Calculated properties

With r2SCAN meta-GGA, we obtain for interfacial diffusion of Sc at the Rh(111)/α-Al2O3(0001) coincidence interface with Al termination (coincidence-site match of 3:1 surface cells, θ = 30°, Al2O3 strain -2.2%, -2.2%) (remark: this method missed its lab check; an idealized interface; the cell's two interfaces act on each other across the thin layer) an energy barrier for migration along [-101] of the pair formed by Sc on a Rh site and a Rh vacancy of 1.99 eV and an energy barrier for migration along [1-21] of the pair formed by Sc on a Rh site and a Rh vacancy of 1.99 eV.